[r2SCAN] calcium iridium oxide (Ca2IrO4) (P-62m, #189) (remark: the magnetic order is undecided): largest atomic moment = 0.45 μB, magnetisation = 0.05 T, size of the spin polarisation at Fermi level = 41 %, lead of parallel spins over the best other order = -4 meV per magnetic atom
[r2SCAN] C14 HfFe2: largest atomic moment = 2.55 μB, magnetisation = 0.99 T, size of the spin polarisation at Fermi level = 15 %, lead of parallel spins over the best other order = 140 meV per magnetic atom [expt.: HfFe2 (MgCu2 type, Fd-3m): saturation moment per atom 0.973 μB]
[r2SCAN] ordered Ba0.2Sr0.8 (R-3m, #166): largest atomic moment = 0.33 μB, magnetisation = 0.05 T, size of the spin polarisation at Fermi level = 27 %
[r2SCAN] Sc2Ti2N3 (C2/m): largest atomic moment = 0.32 μB, magnetisation = 0.16 T, size of the spin polarisation at Fermi level = 30 %, lead of parallel spins over the best other order = 12 meV per magnetic atom
[r2SCAN+rVV10] intermetallic Ti3Mn (Fm-3m, #225): largest atomic moment = 3.32 μB, magnetisation = 0.23 T, size of the spin polarisation at Fermi level = 74 %
[optB86b-vdW] Hf2TiTe2 (I4/mmm) (remark: the magnetic order is undecided): largest atomic moment = 0.46 μB, magnetisation = 0.00 T, size of the spin polarisation at Fermi level = 0.00 %, lead of parallel spins over the best other order = -4 meV per magnetic atom
[r2SCAN] CaCe2N3 (P63/mmc) (remark: the magnetic order is undecided): largest atomic moment = 0.41 μB, magnetisation = 0.00 T, size of the spin polarisation at Fermi level = 0.00 %, lead of parallel spins over the best other order = 0.0 meV per magnetic atom
[r2SCAN+U] Li4FeSbO6 (C2): largest atomic moment = 4.00 μB, magnetisation = 0.00 T, lead of parallel spins over the best other order = -2 meV per magnetic atom
[r2SCAN] manganese niobium oxide (Mn3Nb6O11) (P-3m1, #164): largest atomic moment = 4.14 μB, magnetisation = 0.00 T, lead of parallel spins over the best other order = -48 meV per magnetic atom
[r2SCAN] intermetallic Rh2CoAl (Fm-3m, #225): largest atomic moment = 2.20 μB, magnetisation = 0.67 T, size of the spin polarisation at Fermi level = 87 %, lead of parallel spins over the best other order = 71 meV per magnetic atom
[r2SCAN] gadolinium yttrium oxide (Gd3YO6) (R-3, #148): largest atomic moment = 6.85 μB, magnetisation = 0.00 T, lead of parallel spins over the best other order = -4 meV per magnetic atom
[r2SCAN] cerium iridium iodide (Ce3IrI3) (I4132, #214): largest atomic moment = 1.26 μB, magnetisation = 0.12 T, lead of parallel spins over the best other order = -16 meV per magnetic atom
[r2SCAN] barium zinc molybdenum fluoride (BaZnMoF7) (P21/c, #14) (remark: the magnetic order is undecided): largest atomic moment = 1.67 μB, magnetisation = 0.00 T, lead of parallel spins over the best other order = -1 meV per magnetic atom
[r2SCANh] CaMo2O4 (I-4m2): largest atomic moment = 1.40 μB, magnetisation = 0.00 T
[r2SCAN+U] Rb2Fe2TiMo6O24 (P-1, #2): largest atomic moment = 4.02 μB, magnetisation = 0.00 T, lead of parallel spins over the best other order = -3 meV per magnetic atom
[r2SCAN] bismuth magnesium manganese oxide (Bi2MgMnO6) (P21/c, #14): largest atomic moment = 2.47 μB, magnetisation = 0.00 T, lead of parallel spins over the best other order = -9 meV per magnetic atom
[r2SCAN] barium ruthenium oxide (Ba3Ru2O9) (R-3c, #167): largest atomic moment = 0.94 μB, magnetisation = 0.23 T, lead of parallel spins over the best other order = 9 meV per magnetic atom
[r2SCAN+U] titanium tantalum oxide (TiTaO4) (I41md, #109): largest atomic moment = 0.68 μB, magnetisation = 0.00 T, lead of parallel spins over the best other order = -2 meV per magnetic atom
[r2SCAN] barium lanthanum oxide (BaLaO) (P4/nmm, #129) (remark: the magnetic order is undecided): largest atomic moment = 0.13 μB, magnetisation = 0.07 T, size of the spin polarisation at Fermi level = 15 %
[r2SCAN+U] LaCrSbO6 (Cc, #9): largest atomic moment = 1.69 μB, magnetisation = 0.00 T, lead of parallel spins over the best other order = -1 meV per magnetic atom
[r2SCAN] manganese molybdenum sulfide (MnMo2S4) (C2/m, #12): largest atomic moment = 4.15 μB, magnetisation = 0.00 T, lead of parallel spins over the best other order = -120 meV per magnetic atom
[r2SCAN] MgMnSiO4 (Imma, #74): largest atomic moment = 4.07 μB, magnetisation = 0.00 T, lead of parallel spins over the best other order = -58 meV per magnetic atom
[r2SCAN] Li2MnPt9 (P4/mmm): largest atomic moment = 4.09 μB, magnetisation = 0.00 T, size of the spin polarisation at Fermi level = 0.00 %, lead of parallel spins over the best other order = -19 meV per magnetic atom
[r2SCAN+rVV10] gallium vanadium fluoride (GaVF6) (R-3, #148) (remark: the magnetic order is undecided): largest atomic moment = 1.54 μB, magnetisation = 0.25 T, lead of parallel spins over the best other order = 0.0 meV per magnetic atom
[r2SCAN] scandium vanadium iridium boride (Sc2VIr5B2) (P4/mbm, #127): largest atomic moment = 1.17 μB, magnetisation = 0.00 T, size of the spin polarisation at Fermi level = 0.00 %, lead of parallel spins over the best other order = -9 meV per magnetic atom
[r2SCAN+U] manganese vanadium oxide (MnVO4) (Cmcm, #63): largest atomic moment = 3.37 μB, magnetisation = 0.00 T, lead of parallel spins over the best other order = -41 meV per magnetic atom
[r2SCAN+U] CuNbO3F (P-1, #2): largest atomic moment = 0.73 μB, magnetisation = 0.00 T, lead of parallel spins over the best other order = -2 meV per magnetic atom
[r2SCAN] Sr3MgZn3 (Cmcm): largest atomic moment = 0.03 μB, magnetisation = 0.02 T, size of the spin polarisation at Fermi level = 0.00 %
[r2SCAN] AlTa2O6 (P42/mnm): largest atomic moment = 0.18 μB, magnetisation = 0.00 T, lead of parallel spins over the best other order = -11 meV per magnetic atom
[r2SCAN] manganese iron silicide (MnFeSi2) (P21, #4): largest atomic moment = 1.99 μB, magnetisation = 0.81 T, size of the spin polarisation at Fermi level = 68 %
[r2SCAN] intermetallic CeFe4Al8 (I4/mmm, #139): largest atomic moment = 2.13 μB, magnetisation = 0.02 T, size of the spin polarisation at Fermi level = 1 %
[r2SCAN] hafnium vanadium oxide (HfVO4) (C2/m, #12) (remark: the magnetic order is undecided): largest atomic moment = 0.72 μB, magnetisation = 0.00 T, lead of parallel spins over the best other order = 0.0 meV per magnetic atom